LAK + Boltzmann transport with a constant mean free path run on C36 NbZn2 (space group P63/mmc), r2SCAN-optimized geometry (remark: not checked against measurements) finished: transverse orbital magnetoresistance Δρ/ρ (averaged over three axes, with field times mean free path at 100 T nm) = 2.3 %, transverse orbital magnetoresistance Δρ/ρ (averaged over three axes, with field times mean free path at 1000 T nm) = 61 %, longitudinal orbital magnetoresistance Δρ/ρ (averaged over three axes, with field times mean free path at 100 T nm) = 0.60 %, longitudinal orbital magnetoresistance Δρ/ρ (averaged over three axes, with field times mean free path at 1000 T nm) = 10 %
LAK on r²SCAN geometries run on amorphous gallium zinc oxide with an atomic Ga:Zn ratio of 5:1, O atom (bonded to 3 Ga at 1.81 to 1.96 Å), non-defective cell, melt-quench realization 1 (remark: such values missed their lab check; a learned potential made the glass; the sign means little, as η is near 1) finished: quadrupole coupling C_Q of ¹⁷O = 4.90 MHz
transition-state theory on rev-vdW-DF2//r²SCAN+rVV10 run on a-Al2O3 with a surface OH coverage of 7.2 per nm², reaction O-H* + HBpin → O-B(pin)* + H2 (HBpin = pinacolborane), 1.11 nm² surface unit cell, gas-phase pressure of 10 Pa (remark: this method missed its lab check on sticking probabilities; a higher saddle may lie on the way; includes a surface proton's move; one patch of a glass that a learned potential made; other bonds change too; the slab has a lower form) finished: Arrhenius activation energy of the reaction from the adsorbed state (250 °C) = 0.64 eV, log10 of the rate constant of the reaction from the adsorbed state in s⁻¹ (250 °C) = 6.5
r²SCAN+rVV10 run on adsorbed gold atom on freestanding single-layer WS2 (2H phase) under a biaxial tensile strain of 4% (remark: not checked against measurements) finished: formation energy when neutral (from fcc Au) = 2.84 eV
r²SCAN+rVV10 run on bare TiN(100), benzoic acid adsorbed, 1.16 nm² cell (remark: not checked against measurements) finished: molecular adsorption energy (negative if bound) = -1.88 eV
r²SCAN-D4//ωB97X-D3(BJ) run on the gas-phase dissociative electron attachment e⁻ + ZrO(OH) → Zr(OH) + O⁻ (remark: not checked against measurements) finished: thermochemical threshold energy at 0 K = 6.45 eV
optB88-vdW//rev-vdW-DF2 run on surface reaction SiBr3CH3_ads → SiBr2CH3_ads + Br_ads on single-crystal W(110) (remark: the same calculation in rev-vdW-DF2 missed its lab check) finished: activation barrier from the adsorbed reactant = 0.07 eV, energy of the transition state relative to the gas-phase reactant = -0.88 eV
transition-state theory on HSE06-D3(BJ)//r²SCAN+rVV10 run on a-SiO2 with a surface OH coverage of 4.1 per nm², reaction C3H9OSi* + H* → C3H10OSi at a full inhibitor layer of hexamethyldisilazane (bound by SiMe3(NHSiMe3) + H* → SiC3H9* + SiC3H11N; 2.8 per nm²), 1.45 nm² supercell (remark: r2SCAN+rVV10 missed its lab check on layers' densities and losses; a lower path may exist; an unconfirmed saddle; one patch of a glass that a learned potential made; the loss may only thin the layer; the slab has a lower form; with estimated vibrations) finished: log10 of the net rate per site in s⁻¹, ignoring competing reactions (150 °C) = -7.2, log10 of the net rate per site in s⁻¹, ignoring competing reactions (250 °C) = -2.5, log10 of the net rate per site in s⁻¹, ignoring competing reactions (350 °C) = 0.2, log10 of the net rate per site in s⁻¹, ignoring competing reactions (450 °C) = 2.1